DFT results

MnFeGe [P-3m1, No. 164] was studied in r2SCAN, where its plasma frequency equals 4.05 eV, its rms Fermi velocity equals 3.81 ×10⁵ m/s, its resistivity times mean free path equals 12.5 ×10⁻¹⁶ Ω m², its lowest plasma frequency equals 3.29 eV, its highest plasma frequency equals 4.38 eV and its resistivity times mean free path along best axis equals 10.7 ×10⁻¹⁶ Ω m².
Cs2NaGeSb2 [Ibam, No. 72] was studied in r²SCAN+rVV10, where its nearest neighbours (Ge–Sb) equals 2.82 Å, its nearest neighbours (Na–Sb) equals 3.17 Å and its nearest neighbours (Cs–Sb) equals 3.79 Å.